Formula & Case & Method & Remark & Result \\
\hline
amorphous SiO2 with 4.1 OH per nm² & reaction O-SiPh(OMe)2* + H2O → O-SiPh(OH)(OMe)* + MeOH (co-reactant's ligand exchange; following O-H* + SiPh(OMe)3 → O-SiPh(OMe)2* + MeOH; the grafted Si is bonded to one O of the surface), 1.45 nm² cell & HSE06-D3(BJ)//r2SCAN+rVV10 & not checked against measurements; one patch of a glass that a learned potential made & adsorption energy before reaction, E(adsorbed) − E(separated) -0.58 eV; reaction energy from separated reactants to separated products 0.17 eV; energy of reaction from isolated reactants to isolated products, at the best site identified 0.05 eV; energy of reaction from isolated reactants to adsorbed products, before any product desorbs -0.10 eV; desorption energy E_des (gaseous product) 0.27 eV \\
otherwise Cl-saturated Si(001)(2×1) & reaction SiCl2(g) → SiCl2* (addition to dangling bonds; the Si atom bridges the two sites) at the two atoms of one dimer (bare Si and bare Si), surface supercell of 2.36 nm² & r2SCAN+rVV10 & not checked against measurements; one of the step's bonds has already formed & adsorption energy before reaction, E(adsorbed) − E(separated) -1.69 eV \\